Computed values

- Ga3AlN3P in R3m, -1% biaxial strain in the (0001) plane: PBEsol (remark: doubtful: the gap is so narrow that the bands may be crossed or inverted) computed band gap E_g 0.1 eV
- ordered Sn0.25Si0.75 in P-4m2, at 2 gigapascals: r²SCAN computed direct band gap 0.659 eV
- Al2BP3 in P3m1, uniaxial strain ε = +3% along [0001]: PBEsol (remark: without LO-TO splitting) highest phonon wavenumber at q = 0 (without LO–TO splitting) 673 cm^-1
- iron digermanide in Fmmm: PET-OMat-S (machine-learned potential) cell volume per atom 15 Å3/atom
- AgNaBeSiSe4 in I-4, uniaxial [110] strain of -2.4%, laterally clamped: PBEsol (remark: without LO-TO splitting) highest phonon wavenumber at q = 0 (without LO–TO splitting) 520 cm^-1
- cadmium pyrophosphate in C2/m: MACE-MPA-0 (machine-learned potential) wavenumber of the lowest-lying optical phonon at the Brillouin zone centre (negative if imaginary) 67.48 cm^-1
- AlGa2P3 in P3m1: r2SCAN0 computed band gap E_g 3.1 eV
- PdO2F in C2221: HSE06 computed band gap E_g 0.0 eV
- SF6 in Im-3m, at 8 GPa: CHGNet 0.3.0+D3(BJ) (machine-learned potential) wavenumber of the lowest-lying optical phonon at the Brillouin zone centre (negative if imaginary) -149.7 cm^-1
- MnCo2Bi in Immm: HSE06 computed band gap E_g 0.0 eV
- HgAs2S4 in C2/m: WC conduction-band effective mass 0.42 m_0
- Mg3ZnTe4 in P-43m: HSE06 computed direct band gap 2.760 eV
- PdRhLa2 in Amm2: PET-OMat-S (machine-learned potential) wavenumber of the lowest-lying optical phonon at the Brillouin zone centre (negative if imaginary) 64.93 cm^-1
- RhAu2Fe in I-4m2, at 4 gigapascals: PBEsol density of states within about 0.2 eV of the Fermi energy 0.635 states/eV per atom, average v_F 4.037 10⁵ m/s, spin polarization ratio near the Fermi energy -35.79 %, maximum local spin moment 3.155 μ_B
- WYO4 in Cmmm: r2SCAN-L (remark: doubtful: a missing or small moment may come from starting with too little spin, or none) computed band gap E_g 0.0 eV
- scandium(III) selenide in Pnma: HSE06 computed band gap E_g 0.9 eV; vs experiment: Sc2Se3 (Fddd): band gap 2.13 eV
- Bi3O4Br in P4/mmm: PBEsol+D3 computed band gap E_g 0.4 eV
- Ga2AgNaS4 in I-42m: PBEsol (remark: doubtful) low-frequency dielectric constant 9
- indium niobate in Cmmm: SCAN+rVV10 formation enthalpy -2.5 eV per atom
- zinc-blende magnesium selenide, at 1.5 gigapascals: LDA arithmetic mean of the Voigt and Reuss shear moduli 14.65 GPa, isotropic Young's modulus in the Voigt–Reuss–Hill (VRH) scheme 40.49 GPa, elastic constant C11 67.41 GPa, elastic constant C12 52.02 GPa, elastic constant C44 22.50 GPa
- Sc2SrTe4 in P2/m: r²SCAN formation enthalpy -1.6 eV per atom
- AlCdPt2In2 in P-4m2, on the lattice of MgCdPt2In2: PBEsol density of states within about 0.2 eV of the Fermi energy 0.378 states/eV per atom
- PbSn3Ni in C2221: PBEsol (remark: doubtful: the cell and its end members may not have kept one structure) ΔE_mix vs. I4/mmm NiSn4 and I4/mmm NiPb4 9.041 meV atom⁻¹
- TiGa3N4 in Pm-3m: PET-OMAD-S (machine-learned potential) formation enthalpy -0.5 eV per atom
- Zn3SSe2 in I-4m2: LDA cell volume per atom 21 Å3/atom
- Ru3W in P4/mmm: PBEsol (ρλ)_avg over directions 5.725 10⁻¹⁶ Ω m², (ρλ)_ab 4.783 10⁻¹⁶ Ω m², bulk resistivity × MFP, c direction 9.448 10⁻¹⁶ Ω m², Poisson's ratio ν_H in the Hill approximation 0.287, polycrystalline P-wave velocity 6.192 km s⁻¹, shear sound speed (polycrystalline) 3.382 km s⁻¹
- AuInS2 in P42/m: r²SCAN formation enthalpy -0.5 eV per atom
- ZnCd2Te3 in P3m1, biaxially strained by +0.5% in the (0001) plane: PBEsol cell volume per atom 32 Å3/atom
- MoTa2N3 in R32: AM05 formation enthalpy -1.0 eV per atom
- polonium dioxide in Fm-3m, biaxially strained by +3% in the (001) plane: SOGGA (remark: without LO-TO splitting) highest phonon wavenumber at q = 0 (without LO–TO splitting) 460 cm^-1
- PtSn2NbSe8 in P2/m: rVV10 computed band gap E_g 0.0 eV
- SnCu in P21/m: PBEsol density of states within about 0.2 eV of the Fermi energy 0.345 states/eV per atom, average v_F 10.41 10⁵ m/s